Nb3V3B4 (Amm2) was studied in r²SCAN, where its interband ε2 at 3 eV equals 18 and its interband ε2 at 5 eV equals 13.
the titanium aluminum carbide Ti₃AlC₄ (Pm3̄m) was studied in r²SCAN, where its interband ε2 at 0.5 eV equals 51, its interband ε2 at 0.75 eV equals 43, its interband ε2 at 1 eV equals 21, its interband ε2 at 1.25 eV equals 18, its interband ε2 at 1.5 eV equals 16 and its interband ε2 at 2 eV equals 15.
BaSr2In2 (P4/mbm) was studied in r²SCAN, where its interband ε2 at 0.5 eV equals 50, its interband ε2 at 0.75 eV equals 29, its interband ε2 at 1 eV equals 20, its interband ε2 at 1.25 eV equals 22, its interband ε2 at 1.5 eV equals 31 and its interband ε2 at 2 eV equals 9.0.
IrAl2 (Pnma) was studied in r²SCAN, where its interband ε2 at 3 eV equals 13 and its interband ε2 at 5 eV equals 14.
Within r²SCAN, the Ta-Cu compound Ta₂Cu (I4/mcm) is found to have an interband ε2 at 3 eV of 17 and an interband ε2 at 5 eV of 12.
Within r²SCAN, the Mg-Al-Sn compound Mg₂AlSn (I4/mmm) is found to have an interband ε2 at 0.5 eV of 54, an interband ε2 at 0.75 eV of 15, an interband ε2 at 1 eV of 25, an interband ε2 at 1.25 eV of 15, an interband ε2 at 1.5 eV of 35 and an interband ε2 at 2 eV of 32.
Within r²SCAN, the calcium cobalt silicide CaCo₂Si₂ (I4/mmm) is found to have an interband ε2 at 3 eV of 10 and an interband ε2 at 5 eV of 5.9.
SrRh2 (Fd-3m) was studied in r²SCAN, where its interband ε2 at 3 eV equals 8.5 and its interband ε2 at 5 eV equals 5.9.
Within r²SCAN, the Ti-Ta-Mo compound Ti₅Ta₂Mo₅ (C2/m) is found to have an interband ε2 at 3 eV of 19 and an interband ε2 at 5 eV of 15.
the La-Ni-Cu compound La₄Ni₂Cu₅ (P2/m) was studied in r²SCAN, where its interband ε2 at 3 eV equals 11 and its interband ε2 at 5 eV equals 5.2.
Within r²SCAN, the Sr-Rh-Cu-Ga compound SrRhCu₂Ga₄ (R3̄m) is found to have an interband ε2 at 0.5 eV of 39, an interband ε2 at 0.75 eV of 30, an interband ε2 at 1 eV of 21, an interband ε2 at 1.25 eV of 15, an interband ε2 at 1.5 eV of 21 and an interband ε2 at 2 eV of 13.
Within r²SCAN, the Ca-Ni-In compound Ca₃Ni₂In₃ (C2/m) is found to have an interband ε2 at 0.5 eV of 68, an interband ε2 at 0.75 eV of 43, an interband ε2 at 1 eV of 32, an interband ε2 at 1.25 eV of 22, an interband ε2 at 1.5 eV of 17 and an interband ε2 at 2 eV of 12.
the Pr-Cu-Sn compound PrCuSn₂ (Cmcm) was studied in r²SCAN, where its interband ε2 at 3 eV equals 14 and its interband ε2 at 5 eV equals 8.5.
the Sr-Mg-Ni compound SrMg₁₁Ni (C2/m) was studied in r²SCAN, where its interband ε2 at 3 eV equals 5.7 and its interband ε2 at 5 eV equals 1.4.
the barium zinc indium silicide Ba₂Zn₄InSi₃ (P4̄m2) was studied in r²SCAN, where its interband ε2 at 0.5 eV equals 31, its interband ε2 at 0.75 eV equals 19, its interband ε2 at 1 eV equals 19, its interband ε2 at 1.25 eV equals 16, its interband ε2 at 1.5 eV equals 14 and its interband ε2 at 2 eV equals 19.
Within r²SCAN, La2YAu2Zn2Si4 (Immm) is found to have an interband ε2 at 0.5 eV of 38, an interband ε2 at 0.75 eV of 28, an interband ε2 at 1 eV of 21, an interband ε2 at 1.25 eV of 17, an interband ε2 at 1.5 eV of 18 and an interband ε2 at 2 eV of 17.